{"compound": "NTi₂", "space_group": "P4₂/mnm, No. 136", "system": "Fe impurity, rich limits set by the pure elements or spontaneous vacancies, ignoring other compounds", "method": "DFT (r2SCAN)", "remark": "this method missed its lab check", "equilibrium activation energy Q for diffusion via Ti vacancies in the Ti-rich limit, measured from its lowest-energy site [eV]": 5.87, "Q (V_Ti mechanism, equilibrium, N-rich, from the most stable site) [eV]": 3.66}
{"compound": "entrance-channel complex of the gas-phase InH₂Cl + BH₃ → InH₃ + BH₂Cl exchange reaction", "system": "singlet", "method": "ωB97M-V//ωB97X-D3(BJ)", "remark": "not checked against measurements", "ΔH(298 K) relative to separated reactants [kJ/mol]": -110.2}
{"compound": "non-crystalline InGaZnO₄ formed by cooling at 3 kelvin per picosecond", "system": "O atom (of a hydroxyl; neighbours Zn at 2.01 Å (which has 4 O), Zn at 2.03 Å (4 O), In at 2.19 Å (6 O); H at 1.004 Å; 1.0 Å from the defect) at interstitial H (charge +1; as a hydroxyl; nearest metals Zn at 2.4 Å, Zn at 2.4 Å, In at 2.6 Å, Zn at 2.7 Å and In at 2.9 Å)", "method": "r2SCAN with half a core hole", "remark": "such values missed their lab check; a learned potential made the glass", "E_onset(with defect) − E_onset(without defect) for the same atom's O K-edge absorption [eV]": 1.57, "shift of the intensity-weighted mean energy of the O K-edge absorption vs. the same atom with the defect absent [eV]": 1.25}
{"compound": "EtCp overlayer on the (100) face of iridium", "system": "1.86 nm² cell", "method": "rev-vdW-DF2", "remark": "not checked against measurements", "E_f per adsorbate at 0.5 nm⁻² (average, referenced to CH₄(g) and H₂(g)) [eV]": 3.85, "E_f per adsorbate at 1.1 nm⁻² (average, referenced to CH₄(g) and H₂(g)) [eV]": 3.91, "E_f per adsorbate at 1.6 nm⁻² (average, referenced to CH₄(g) and H₂(g)) [eV]": 3.93, "E_f per adsorbate at 2.1 nm⁻² (average, referenced to CH₄(g) and H₂(g)) [eV]": 3.98, "E_f per adsorbate at 2.7 nm⁻² (average, referenced to CH₄(g) and H₂(g)) [eV]": 4.07}
{"compound": "cuprite (Cu₂O)", "system": "interstitial Ni diffusion, path: the lowest for long-range travel, charge +1", "method": "DFT (r2SCAN)", "remark": "a rival form or path lies close; a doubtful electronic state; not checked against measurements", "migration volume ΔV_m = ∂E_m/∂P [Å^3]": -5.8}
{"compound": "gas-phase protonolysis CpRh(CO)2 + CH₃CH₂OH → Rh(CH₃CH₂O)(CO)₂ + CpH", "method": "transition-state theory with Eckart tunneling on ωB97M-V//ωB97X-D3(BJ)", "remark": "this method missed its lab check on rates", "log10 of the per-collision reaction probability at 100 °C in the high-pressure limit": -21.2, "log10 of the per-collision reaction probability at 200 °C in the high-pressure limit": -17.7, "log10 of the per-collision reaction probability at 300 °C in the high-pressure limit": -15.7, "log10 of the per-collision reaction probability at 400 °C in the high-pressure limit": -14.2}
{"compound": "amorphous ternary oxide containing gallium and zinc in a mole ratio of 1 to 1", "system": "Zn atom (bonded to 4 O; 3.70 Å from the defect) at interstitial H (charge -1; as H on metal; nearest metals Zn at 1.6 Å, Zn at 2.0 Å, Zn at 3.2 Å, Ga at 3.2 Å and Zn at 3.5 Å)", "method": "DFT (r2SCAN)", "remark": "such values missed their lab check; a learned potential made the glass; usually not the lowest form at this charge", "⁶⁷Zn quadrupole coupling constant (C_Q) [MHz]": 19.4, "quadrupolar asymmetry": 0.43}
{"compound": "a-In–Ga–Zn–O with cation ratio In:Ga:Zn = 2:3:1", "system": "Ga atom (bonded to 4 O; 3.08 Å from the defect) at an O vacancy holding one H (charge -1; as H on metal; the missing O was bonded to 1 In, 1 Ga and 1 Zn; nearest metals In at 1.8 Å, Zn at 2.1 Å, Ga at 2.3 Å, In at 3.2 Å and In at 3.3 Å)", "method": "DFT (r2SCAN)", "remark": "not checked against measurements; a learned potential made the glass; it may ionize in a larger cell; metals trap two of the electrons, and in HSE06 such forms are almost never as stable as charge +1; includes a lasting rearrangement of the glass; without the cell's charged background, about 0.2 eV higher per unit of positive charge; with the core hole its sign may differ", "initial-state gallium 1s core-electron binding energy minus its mean value in the film without defects [eV]": -0.19, "initial-state ΔBE(Ga 1s) vs. the same atom without the defect [eV]": -0.11}
{"compound": "Ru", "space_group": "P63/mmc", "system": "randomly placed Ag atoms on Ru sites, 6.2 per 100 lattice sites", "method": "DFT-PBEsol", "shortest Ag–Ag distance [Å]": 2.66, "closest Ag···Ru contact [Å]": 2.64, "shortest Ru–Ru distance [Å]": 2.52}
{"compound": "the gas-phase protolysis TaCl5 + CH3CH2OH → Ta(CH3CH2O)Cl4 + HCl", "method": "PBE0-D3(BJ)//ωB97X-D3(BJ)", "remark": "the same calculation in ωB97M-V missed its lab check on activation energies", "activation enthalpy at 298 K relative to the separated reactants on the singlet surface [kJ/mol]": -16.6}
{"compound": "β-Si₃N₄(0001) with respective NH₂ and NH surface densities of 6.0 and 6.0 nm⁻²", "system": "reaction N-SiI3* + NH3 → N-SiI2(NH2)* + HI (co-reactant's ligand exchange; following N-H* + SiI4 → N-SiI3* + HI; the grafted Si is bonded to one NH of the surface), 1.50 nm² cell", "method": "r2SCAN+rVV10", "length of the new silicon–nitrogen bond in the reaction product [Å]": 1.69}
{"compound": "amorphous ternary oxide containing indium and zinc in a mole ratio of 1 to 5", "system": "H atom (neighbours Zn at 1.57 Å (which has 3 O), Zn at 1.74 Å (3 O); nearest O at 2.41 and 2.48 Å) at an O vacancy with one H 2.0 Å away (charge 0; as H on metal; the missing O was bonded to 4 Zn; the metals nearest to the vacant site are Zn at 1.9 Å, Zn at 1.9 Å, Zn at 2.3 Å, Zn at 2.4 Å and Zn at 3.4 Å)", "method": "HSE06 on r2SCAN geometries", "remark": "not checked against measurements; a learned potential made the glass; it may ionize in a larger cell; this form is never the stable one in HSE06", "isotropic ¹H HFCC [MHz]": 41.9, "principal value of A(¹H) with the smallest magnitude [MHz]": 39.5, "intermediate-magnitude principal value of the ¹H hyperfine tensor [MHz]": 39.8, "¹H A-tensor principal value (largest by absolute value) [MHz]": 46.6}